Formula, System, Method, Remark, Result
"bare tetragonal SrTiO3(001), TiO2-ended", "ordered monolayer of the thiol C18H38S (R-SH → RS* + H*, R = octadecyl, H* on a surface anion)", r2SCAN+rVV10 on rev-vdW-DF2 geometries, "not checked against measurements; a small difference, which magnifies errors; at one density or more, protons moved, so the layer isn't quite the equation's product", "ΔE per added molecule (3.30 → 4.95 molecules/nm², ΔE < 0 favorable) -2.7 eV"
bare (10-10)-oriented ruthenium surface, "ordered monolayer of the phosphonic acid C4H11O3P (R-PO(OH)2 → RPO3H* + ½ H2, R = butyl)", r2SCAN+rVV10 on rev-vdW-DF2 geometries, "not checked against measurements; a small difference, which magnifies errors", "ΔE per added molecule (3.49 → 4.36 molecules/nm², ΔE < 0 favorable) -3.0 eV"
bare (111)-oriented gold surface, "ordered monolayer of the phosphonic acid C18H39O3P (R-PO(OH)2 → RPO3* + H2, R = octadecyl)", r2SCAN+rVV10 on rev-vdW-DF2 geometries, "not checked against measurements; without the herringbone reconstruction; a small difference, which magnifies errors", "ΔE per added molecule (3.43 → 3.92 molecules/nm², ΔE < 0 favorable) -0.6 eV; ΔE per added molecule (3.92 → 4.58 molecules/nm², ΔE < 0 favorable) -0.3 eV"
bare (111)-oriented silver surface, "ordered monolayer of the carboxylic acid C13H23F3O2 (R-COOH → RCOO* + ½ H2, R = 12,12,12-trifluorododecyl)", r2SCAN+rVV10 on rev-vdW-DF2 geometries, "not checked against measurements; a small difference, which magnifies errors", "ΔE per added molecule (3.47 → 3.97 molecules/nm², ΔE < 0 favorable) -1.6 eV; ΔE per added molecule (3.97 → 4.63 molecules/nm², ΔE < 0 favorable) -1.5 eV"
bare Ni(111), "ordered monolayer of the alcohol C4H10O (R-OH → RO* + ½ H2, R = butyl)", optB88-vdW on rev-vdW-DF2 geometries, "not checked against measurements; a small difference, which magnifies errors", "ΔE per added molecule (3.85 → 4.81 molecules/nm², ΔE < 0 favorable) -1.1 eV; ΔE per added molecule (4.81 → 5.50 molecules/nm², ΔE < 0 favorable) 0.1 eV"
bare AlN(10-10), "ordered monolayer of the phosphonic acid C6H7O3P (R-PO(OH)2 → RPO3H* + H*, R = phenyl, H* on a surface anion)", rev-vdW-DF2, "not checked against measurements; a small difference, which magnifies errors; at one density or more, protons moved, so the layer isn't quite the equation's product; at one density or more, the molecules pull a cation off the surface, and may etch it", "ΔE per added molecule (3.24 → 4.32 molecules/nm², ΔE < 0 favorable) -3.1 eV"
bare α-Al2O3(1-102), "ordered monolayer of the amine C12H27N (R-NH2 → RNH2*, R = dodecyl)", BEEF-vdW on rev-vdW-DF2 geometries, "not checked against measurements; a small difference, which magnifies errors", "ΔE per added molecule (2.74 → 4.11 molecules/nm², ΔE < 0 favorable) -1.9 eV"
clean Cu2O(111) surface, "ordered monolayer of the carboxylic acid C12H25NO2 (R-COOH → RCOO* + H*, R = 11-aminoundecyl, H* on a surface anion)", optB88-vdW on rev-vdW-DF2 geometries, "not checked against measurements; a non-stoichiometric surface may be more stable; a small difference, which magnifies errors; at one density or more, not every molecule is bonded to the surface; at one density or more, protons moved, so the layer isn't quite the equation's product; at one density or more, includes a rearrangement of the surface", "ΔE per added molecule (3.23 → 4.84 molecules/nm², ΔE < 0 favorable) -2.5 eV"
clean rutile TiO2(110), "ordered monolayer of the sulfonic acid C18H38O3S (R-SO3H → RSO3* + H*, R = octadecyl, H* on a surface anion)", rev-vdW-DF2, "not checked against measurements; sensitive to the slab's thickness; a small difference, which magnifies errors", "ΔE per added molecule (2.61 → 3.49 molecules/nm², ΔE < 0 favorable) -2.5 eV"
clean rutile SnO2(110), "ordered monolayer of the amine C8H19N (R-NH2 → RNH2*, R = octyl)", BEEF-vdW on rev-vdW-DF2 geometries, "not checked against measurements; sensitive to the slab's thickness; a small difference, which magnifies errors", "ΔE per added molecule (2.33 → 3.11 molecules/nm², ΔE < 0 favorable) -1.1 eV"
unmodified ZrO2(001) in the monoclinic phase, "ordered monolayer of the alcohol C18H38O (R-OH → RO* + H*, R = octadecyl, H* on a surface anion)", rev-vdW-DF2, "not checked against measurements; the surface may rebuild to a lower form; a small difference, which magnifies errors", "ΔE per added molecule (2.48 → 3.73 molecules/nm², ΔE < 0 favorable) -3.4 eV"
"wurtzite ZnO, clean (10-10) surface", "ordered monolayer of the phosphonic acid C6H2F5O3P (R-PO(OH)2 → RPO3H* + H*, R = pentafluorophenyl, H* on a surface anion)", r2SCAN+rVV10 on rev-vdW-DF2 geometries, "not checked against measurements; a small difference, which magnifies errors; at one density or more, protons moved, so the layer isn't quite the equation's product", "ΔE per added molecule (2.39 → 2.98 molecules/nm², ΔE < 0 favorable) -3.8 eV; ΔE per added molecule (2.98 → 3.98 molecules/nm², ΔE < 0 favorable) -2.8 eV"
bare Ir(111), "ordered monolayer of the sulfonic acid C18H38O3S (R-SO3H → RSO3* + ½ H2, R = octadecyl)", r2SCAN+rVV10 on rev-vdW-DF2 geometries, "not checked against measurements; a thicker slab probably binds a little more strongly; a small difference, which magnifies errors", "ΔE per added molecule (3.93 → 4.49 molecules/nm², ΔE < 0 favorable) -3.3 eV; ΔE per added molecule (4.49 → 5.24 molecules/nm², ΔE < 0 favorable) -0.5 eV"
hydrogen-terminated silicon (110) surface with a single hydrogen atom on every outermost silicon atom, "ordered monolayer of the alkyne C12H5F17 (Si-H* + R-C≡CH → Si-CH=CHR*, R = 1H,1H,2H,2H-perfluorodecyl)", r2SCAN+rVV10 on rev-vdW-DF2 geometries, "not checked against measurements; a small difference, which magnifies errors", "ΔE per added molecule (2.39 → 3.19 molecules/nm², ΔE < 0 favorable) -3.1 eV"
bare MgO(100), "ordered monolayer of the amine C6H7N (R-NH2 → RNH2*, R = phenyl)", r2SCAN+rVV10 on rev-vdW-DF2 geometries, "not checked against measurements; a small difference, which magnifies errors", "ΔE per added molecule (3.25 → 3.79 molecules/nm², ΔE < 0 favorable) -0.9 eV"
β-Si3N4(0001) with 6.0 OH and 6.0 NH per nm², "ordered monolayer of the silanetriol C7H10O3Si (O-H* + R-Si(OH)3 → O-Si(OH)2R* + H2O, R = benzyl)", rev-vdW-DF2, "not checked against measurements; the silanes aren't cross-linked; the uncoated surface has a lower, rebuilt form; a small difference, which magnifies errors", "ΔE per added molecule (2.00 → 4.00 molecules/nm², ΔE < 0 favorable) -0.7 eV"